The (100) surface of Tl2MnSiSe4 (I-42m) (11.9 Å film) was studied in r2SCAN+rVV10 (remark: not the ground state; doubtful: it includes the strain energy of another functional's geometry), where its surface energy equals 0.32 J/m^2.
Within DFT (PBEsol), the (1 0 0) surface plane of Zn2Pt2La (I4/mmm) (4.0 Å thick) is found to have a surface energy of 1.28 J/m^2.
The (0 0 1) surface plane of SnZnCa (Pnma) (7.9 Å thick) was studied in MACE-MPA-0 (machine-learned potential), where its surface energy equals 0.80 J/m^2.
Within hybrid DFT (HSE06), the (0 0 1) surface plane of AuTi2 (I4/mmm) (11.1 Å thick) (remark: doubtful: it includes the strain energy of another functional's geometry) is found to have a surface energy of 3.22 J/m^2.